Crystal, Space group, Case, Method, Remark, Result
SiON wet-etch step in which HF₂⁻ cleaves the Si-N bond of the model cluster Si(OSiH₃)(NH₂)₂-NHSiH₃ in water, -, "3 additional explicit water molecules, 1 M etchant, associative mechanism", B3LYP-D4/C-PCM, "this method missed its lab check; probably overstates the barrier, as another protonated group would leave first; ωB97M-V's Si-N barriers are far below those from measured etch rates", free energy rise between the two structures that determine the ωB97M-V barrier (25 °C) 72.7 kJ mol⁻¹
"hydroxylated monoclinic ZrO2(-111), with 4.5 bridging OH per nm², carrying the product of MoCl5 → MoCl4* + Cl*", -, "reaction MoCl4* + H2 → MoHCl3* + HCl, 1.33 nm² cell, gas at 10 Pa", transition-state theory on r2SCAN+rVV10, not checked against measurements; an unconfirmed saddle; the precursor's own reaction is doubtful; the reference surface relaxed to a lower form; with estimated vibrations, Arrhenius activation energy of the reaction from the adsorbed state at 250 °C 1.42 eV; log10 of the pre-exponential factor for the reaction from the adsorbed state in s⁻¹ at 250 °C 12.4; log10(k/s⁻¹) from the adsorbed state at 250 °C -1.3; log10 of the reaction probability per surface collision at 250 °C -16.0
the gas-phase dissociation NMe2Pr⁺ → CH2NMe2 + C2H5⁺, -, "parent molecule: N,N-dimethylpropylamine", ωB97M-V//ωB97X-D3(BJ), not checked against measurements, E_diss at 0 K 3.79 eV
Si–O bond cleavage in Si(OH)₃-OSn(OH)₃ (tin silicate cluster model) by HF with H₃O⁺ in aqueous solution, -, "with 3 extra water molecules treated explicitly, 1 mol L⁻¹ preassembled etchant, via an associative pathway", r2SCAN-D4/SMD//B3LYP-D4, "this method missed its lab check; the metal has fewer neighbors than in many solids, so may react far more easily than its film; the metal may hold too few waters; forms with a further bridge, which can be much lower, were left out", Gibbs energy of activation at 25 °C taken as the largest increase from the reactants or any preceding minimum 43.4 kJ mol⁻¹; log10(k_Eyring/s⁻¹) per bond at 25 °C with 1 mol/L pre-associated etchant 5.2
Si (silicon), -, "C interstitial neighboring the F interstitial, charge 0, spin 1/2, about Cs symmetry, nucleus: Si with 4 Si at 2.30 to 2.37 Å, 3.4 Å from the atom with the most spin, mean of 2 alike", r2SCAN on HSE06 geometries, sensitive to the k-mesh, Voronoi spin population of the atom 0.045 electrons
SiH₃N(CH₃)₂* → N(CH₃)₂* + SiH₃* on hex. MoSi₂(101̄1) (Si-term.), -, -, rev-vdW-DF2, -, "TS N···Si distance (bond cleavage) 2.00 Å; rigid-slab imaginary frequency at the first-order saddle point, given as a positive number 218 cm⁻¹; net QTAIM charge on the adsorbate in the transition state -0.25 e; ZPVE correction to the forward barrier height -0.02 eV"
the gas-phase dissociative ionization e⁻ + Mo(NtBu)Cl → MoCl + NtBu⁺ (rearranged) + 2 e⁻, -, -, r2SCAN-D4//ωB97X-D3(BJ), not checked against measurements, thermodynamic threshold (T = 0 K) 10.46 eV
NiSi (nickel monosilicide), Pnma, "unsupported Ø 1.19 nm nanowire with [100] axial orientation, made, 48-atom Ni₂₄Si₂₄ repeat unit, axial transport at 300 K, atomic-sphere projection", DFT-r2SCAN, -, proportion of the total ballistic conductance G_bal on atoms with reduced coordination 64.0 %
MnP-type RhSb, -, r2SCAN-optimized geometry with lattice parameters b < a < c, HSE06 + Boltzmann transport with a constant mean free path, the same calculation in r2SCAN missed its lab check; the mean Hall coefficient's sign depends on the scattering that is assumed, "normal Hall coefficient at 295 K (low field along a, negative for n-type conduction) 0.970 ×10⁻¹⁰ m³/C; ordinary low-field Hall coefficient RH for B ∥ b at 295 K (negative for electrons) -4.65 ×10⁻¹⁰ m³/C; low-field ordinary Hall coefficient RH at 295 K for B ∥ c 0.265 ×10⁻¹⁰ m³/C; ordinary RH at 295 K (low-field limit, directional average, negative if electron-like) -1.14 ×10⁻¹⁰ m³/C"
amorphous InGaZnO₄ with a low mass density of 5.53 g cm⁻³, -, "Ga atom (bonded to 5 O at 1.86 to 2.23 Å), defect-free quenched configuration #2", LAK on r2SCAN geometries, "such values missed their lab check; a learned potential made the glass; the sign means little, as η is near 1", ⁷¹Ga quadrupolar coupling constant C_Q -14.5 MHz
(101) face of alpha-cristobalite SiO₂ carrying 4.9 hydroxyls per square nanometre as single silanols, -, "In atom (in C2H6InO3; bonded to 2 C, and to O of the surface) of the adsorbed product of the step O-InMe2* + O3 → O-InMe(CH2-OOOH)* (earlier: InMe3 binds at O-H and loses Me as CH4), adsorbed at a surface density of 0.61 × 10¹⁴ per cm²", r2SCAN ΔSCF on r2SCAN+rVV10 geometries, "its lab check passed, but had no case like this; its calibration, in a metal, may not carry over; the product may have lower forms", "In 3d5/2 BE (vs. E_vac of the adsorbate-free surface, one-point calibration to experiment) 450.78 eV"
gaseous Ni(CO)2(OH2), -, name: aquadicarbonylnickel, PBE0-D3(BJ)//ωB97X-D3(BJ), not checked against measurements; the double hybrid and the other functionals disagree, vertical ionisation energy (VIE) 7.32 eV; adiabatic IE 6.70 eV; adiabatic EA (anion relaxes to weakly associated fragments) 0.62 eV; VDE of the anion (dissociated into weakly bound fragments) 1.29 eV
the reaction MoO2Br2* → MoO2Br* + Br* on Mo(321), -, -, harmonic transition-state theory on optB88-vdW//rev-vdW-DF2, "the same calculation in rev-vdW-DF2 missed its lab check on barriers; it probably has a faster way to split; only an estimate, as no saddle converged", "log10 k_fwd (s⁻¹) at 200 °C 11.1; log10 k_fwd (s⁻¹) at 300 °C 11.4; log10 k_fwd (s⁻¹) at 400 °C 11.6; log10 of the reverse rate coefficient in s⁻¹ per surface site at 300 °C, for unit coverages of the reacting species 5.9; common logarithm of the reaction probability per molecule striking the surface from the gas at 300 °C 0.0"
gas-phase dissociative ionization e⁻ + Mo(NtBu)Cl → Mo(NtBu) + Cl⁺ + 2 e⁻, -, -, ωB97M-V//ωB97X-D3(BJ), not checked against measurements; a ground state's spin is unsure, thermodynamic threshold (T = 0 K) 17.99 eV
an isolated pair of neutral Ar and Au atoms, -, "lowest electronic state found, relative to the separate atoms", scalar-relativistic CCSD(T), not checked against measurements, E_int at R = 2.8 Å 0.129 eV; E_int at R = 3 Å 0.051 eV
R3m InGaZnO₄ with 11.1% of the Zn atoms replaced by Zr (1.4×10²¹ cm⁻³), -, "gallium and zinc occupying different crystal layers, neutral dopant superlattice, r2SCAN cell parameters of the undoped host, SOC excluded", TASK on r2SCAN geometries, not checked against measurements, Fermi level position with respect to the conduction band edge (EF − Ec) 1.756 eV
a-In–Ga–Zn–O with cation ratio In:Ga:Zn = 2:1:1, -, "O atom (bonded to 2 In and 1 Zn; 3.85 Å from the defect) at an O vacancy holding two H (charge +2; as one H on metal and a hydroxyl; the missing O was bonded to 2 In and 2 Zn; nearest metals Zn at 1.9 Å, In at 2.2 Å, In at 2.2 Å, Zn at 2.6 Å and Zn at 3.5 Å)", DFT-r2SCAN, "not checked against measurements; a learned potential made the glass; without the cell's charged background, about 0.2 eV higher per unit of positive charge; with the core hole its sign may differ", initial-state chemical shift of the O 1s binding energy from its mean in the defect-free film 0.03 eV; defect-induced initial-state shift in the O 1s binding energy of the same atom 0.27 eV
single Cu atom on freestanding 1T-SnS₂ monolayer with one S vacancy in the top S layer, -, -, HSE06+rVV10 on r2SCAN+rVV10 geometries, the same calculation in r2SCAN+rVV10 missed its lab check, "binding energy at the most stable site, relative to the free atom (positive = bound) 3.40 eV; transition-state energy for penetration relative to the free atom -1.71 eV; energy relative to an adatom on the pristine sheet at its deepest site -0.85 eV; energy at the top of the pass-through path measured from the adatom state on the pristine monolayer 0.84 eV"
the reactant complex of the gas-phase reaction HfCpCl3 + Si(OCH3)(OSiH3)3 → Hf(OSi(OSiH3)3)Cl3 + cyclo[CH(CH3)CHCHCHCH], -, singlet; second reactant: a molecular model of a methoxy group; surface modeled: silica, r2SCAN-D4//ωB97X-D3(BJ), not checked against measurements, "H_rel (298 K, separated reactants as zero) -52.2 kJ mol⁻¹"
the reaction 3 MoH2Cp2(g) + SiH4(g) → Mo3Si(s) + 6 CpH(g) + 2 H2(g), -, -, ωB97M(2) with measured sublimation enthalpies and rev-vdW-DF2's formation energy of the solid, the same calculation in ωB97M-V missed its lab check, ΔH_298K for the reaction -0.60 eV
"(0001) surface of GaN, hydrogen-terminated away from the reaction site", -, "reaction CH3* + H* → CH4(g) (recombinative desorption) at two neighbouring top atoms (In-CH3 and Ga-H), fractional H surface coverage 0.75, slab supercell with 1.05 nm² surface area per side", r2SCAN+rVV10, -, "qB(reacting Ga, TS) 0.83 e; qB(reacting In, TS) 1.58 e; qB(reacting H, TS) 0.08 e; qB(reacting C, TS) -0.37 e"
an extra Ru atom in amorphous SiOCN with 11% H, -, "charge -1, mean over cells' lowest sites", DFT-r2SCAN, the glass is a bond-switching model, "Bader effective charge of Ru, positive for electron loss -0.20 e; total magnetic moment 1 Bohr magnetons"
clean Ge(001)-2×1, -, "reaction AsH2C(CH3)3(g) → AsHC(CH3)3* + H* (dissociative adsorption) at neighbouring atoms of two dimers in one row (bare Ge and bare Ge), 2.56 nm² cell", HSE06-D3(BJ)//r2SCAN+rVV10, not checked against measurements, "pre-reaction adsorption energy, negative when bound -1.49 eV; reaction energy with the separated reactants as the zero of energy, to the product -1.72 eV"
"Hf-doped Ru(101̄0) (one substitutional dopant, site 4.6 Å below the surface)", -, -, r2SCAN+rVV10 on rescaled rev-vdW-DF2 geometries, the same calculation in rev-vdW-DF2 missed its lab check on pure metals, Hf_Ru defect formation energy with chemical potentials from solid Hf and solid Ru -0.78 eV
monoclinic HfO2, P21/c, "Co on Hf's site, charge -1, spin 2, about C1 symmetry, nucleus: O with 3 Hf at 2.12 to 2.22 Å and 1 Co at 2.17 Å, 2.17 Å from the atom with the most spin", r2SCAN on HSE06 geometries, in a test radical the isotropic part was over 25% off the all-electron value, isotropic part of the ¹⁷O hyperfine tensor -11.5 MHz; anisotropic ¹⁷O hyperfine coupling constant b (A∥ = a + 2b) -3.96 MHz
F* on Pd(100), -, "1.6 F atoms per nm², energetically preferred site", rev-vdW-DF2, -, frequency ν of the softest of the three localized F modes with the host held fixed 57 cm⁻¹; intermediate frequency among the three frozen-host vibrational modes of the fluorine atom 216 cm⁻¹; highest of the three vibrational frequencies of F (host atoms fixed) 331 cm⁻¹
polar Pca2₁ phase of HfO₂ with 3.12 cat.% Ca and compensating vacancies on 1.56% of O sites, -, "zero stress, one Hf₃₁CaO₆₃ special quasirandom structure (SQS)", DFT (LDA), not checked against measurements, ε∞ (mean) 5.09
"pseudomorphic Nb/ML-WS₂, where ML denotes a single layer of WS₂", -, θ = 3 ML, r2SCAN+rVV10, -, work function 4.35 eV; minimum first-layer–substrate S distance 2.47 Å; Bader partial charge per atom in the first layer 0.57 e; absolute Hirshfeld spin moment per atom of the top layer 0.30 Bohr magnetons; top-layer d-band centroid relative to the Fermi energy 0.95 eV
amorphous Si3N4 with 4.3 NH2 and 4.3 NH per nm², -, "1,2-ethanedithiol adsorbed, 1.16 nm² cell, gas at 10 Pa", transition-state theory on r2SCAN+rVV10, not checked against measurements; one patch of a glass that a learned potential made; the slab has a lower form, "base-10 logarithm of the equilibrium fractional coverage of the intact adsorbate at 250 °C, without reactions -5.5"
dissociative electron capture by gaseous SiH(OH)₃ to give Si(OH)₃⁻ and atomic hydrogen, -, -, PBE0-D3(BJ)//ωB97X-D3(BJ), not checked against measurements, thermodynamic threshold (T = 0 K) 2.70 eV
"H/Si₀.₅Ge₀.₅(100)-(2×1) with two H per dimer, one on each atom", -, "C atom (in C5H9O2; bonded to H, O and 2 C) of reacted acetylacetone (enol) (turned into C5H9O2 (with H from the slab, on Si)), adsorbed at a surface density of 0.82 × 10¹⁴ per cm²", r2SCAN on r2SCAN+rVV10 geometries, one random arrangement of the alloy; other products may be lower, "ground-state QTAIM charge of C 0.47 e; Bader charge on core-ionised C, counting the hole's positive charge -0.62 e; core-hole-induced increase in the adsorbate's Bader electron count (overestimates CT) 0.17"
3C-silicon carbide, -, "carbon–silicon divacancy, 3C polytype, charge +1, spin 3/2, about C3v symmetry, nucleus: C with 3 Si at 1.84 to 1.85 Å, with the most spin, mean of 3 alike", r2SCAN on HSE06 geometries, a state with opposed spins is lower; not HSE06's ground state, Voronoi spin population of the atom 0.763 electrons